Q: What does ωB97M-V/SMD//B3LYP-D4 give for the second transition state in the aqueous cleavage of the Si-O bond of Si(OSiH3)(OH)F-OSiH3 (a cluster model of SiO2) by OH⁻ with N(CH3)4⁺ (3 further explicit waters, etchant at 1 mol/L, its parts already together, associative path; at this point: Si-O breaks)?
A: The Wiberg bond index of the Si–O bond to the leaving group is 0.20, the IAO charge on the central Si atom is 1.94 e and the IAO partial charge of the leaving oxygen atom is -1.03 e.

Q: What does ωB97M-V/SMD//B3LYP-D4 give for the fourth transition state in the aqueous cleavage of the Si-O bond of SiF3-OAl(OH)3⁻ (a cluster model of a silicate of Al) by H3PO4 (3 further explicit waters, etchant at 1 mol/L, associative path; at this point: H transfer)?
A: The Wiberg bond index of the Si–O bond to the leaving group is 0.40, the IAO charge on the central Si atom is 1.96 e and the IAO partial charge of the leaving oxygen atom is -0.86 e.

Task: estimate the ωB97M-V/SMD//B3LYP-D4 result for the intermediate in the aqueous cleavage of the Si-O bond of Si(OH)3-OC(O)CH3 (a cluster model of deposited SiO2) by water (3 further explicit waters, in pure water, associative path; at this point: adduct).
Answer: Wiberg bond index of the Si–O bond to the leaving group 0.47, IAO charge on the central Si atom 1.88 e and IAO partial charge of the leaving oxygen atom -0.66 e

Q: What does ωB97M-V/SMD//B3LYP-D4 give for the second transition state in the aqueous cleavage of the Si-O bond of Si-OH at a corner of the cage Si4O6, whose other corners bear H (a cluster model of SiO2) by OH⁻ (3 further explicit waters, etchant at 1 mol/L, associative path; at this point: Si-O forms and 2 H transfers)?
A: The Wiberg bond index of the Si–O bond to the leaving group is 0.47, the IAO charge on the central Si atom is 1.79 e, the IAO partial charge of the leaving oxygen atom is -0.80 e and the bond order (Wiberg) of the nascent Si–O bond is 0.42.

Task: estimate the ωB97M-V/SMD//B3LYP-D4 result for the second transition state in the aqueous cleavage of the Si-O bond of Si(CH3)(OH)2-OSiH3 (a cluster model of a low-k organosilicate) by H2O2 (keeping its O-O bond) (3 further explicit waters, etchant at 1 mol/L, associative path; at this point: H transfer).
Answer: Wiberg bond index of the Si–O bond to the leaving group 0.40, IAO charge on the central Si atom 1.77 e and IAO partial charge of the leaving oxygen atom -0.90 e

Q: What does ωB97M-V/SMD//B3LYP-D4 give for the intermediate in the aqueous cleavage of the Si-O bond of Si(OSiH3)3-OH (a cluster model of SiO2) by water (helped by NH4⁺) (3 further explicit waters, etchant at 1 mol/L, associative path; at this point: adduct)?
A: The Wiberg bond index of the Si–O bond to the leaving group is 0.67, the IAO charge on the central Si atom is 1.85 e and the IAO partial charge of the leaving oxygen atom is -0.88 e.

Task: estimate the ωB97M-V/SMD//B3LYP-D4 result for the third intermediate (INT3) in the aqueous cleavage of the Si-O bond of SiF<sub>3</sub>-OSi(OH)<sub>3</sub>, a cluster model of SiO<sub>2</sub>, by the OH⁻ anion (4 further explicit waters, etchant at 1 mol/L, associative path; at this point: adduct).
Answer: Wiberg bond index of the Si–O bond to the leaving group 0.57, IAO charge on the central Si atom 1.93 e and IAO partial charge of the leaving oxygen atom -1.05 e

Task: estimate the ωB97M-V/SMD//B3LYP-D4 result for the first transition state in the aqueous cleavage of the Si-O bond of Si(OH)F2-OH by water (helped by H3PO4) (3 further explicit waters, etchant at 1 mol/L, associative path; at this point: Si-O forms).
Answer: Wiberg bond index of the Si–O bond to the leaving group 0.77, IAO charge on the central Si atom 2.00 e, IAO partial charge of the leaving oxygen atom -0.90 e and bond order (Wiberg) of the nascent Si–O bond 0.24

Task: estimate the ωB97M-V/SMD//B3LYP-D4 result for IM2 (aqueous Si–O cleavage by HF<sub>2</sub>⁻, Si(OH)<sub>2</sub>F-OSiH<sub>3</sub> cluster model of SiO<sub>2</sub>) (4 further explicit waters, etchant at 1 mol/L, associative path; at this point: adduct).
Answer: Wiberg bond index of the Si–O bond to the leaving group 0.35, IAO charge on the central Si atom 1.97 e and IAO partial charge of the leaving oxygen atom -0.86 e

Task: estimate the ωB97M-V/SMD//B3LYP-D4 result for INT3 for the aqueous F⁻ cleavage of the Si-O bond in the Si(OSiH<sub>3</sub>)F<sub>2</sub>-OSiH<sub>3</sub> cluster model of SiO<sub>2</sub> (2 further explicit waters, etchant at 1 mol/L, associative path; at this point: adduct).
Answer: Wiberg bond index of the Si–O bond to the leaving group 0.34, IAO charge on the central Si atom 1.93 e and IAO partial charge of the leaving oxygen atom -0.83 e

Q: What does ωB97M-V/SMD//B3LYP-D4 give for the second transition state in the aqueous cleavage of the Si-O bond of SiF3-OHf(OH)3 (a cluster model of a silicate of Hf) by HF (3 further explicit waters, etchant at 1 mol/L, associative path; at this point: 2 H transfers)?
A: The Wiberg bond index of the Si–O bond to the leaving group is 0.72, the IAO charge on the central Si atom is 2.04 e and the IAO partial charge of the leaving oxygen atom is -0.95 e.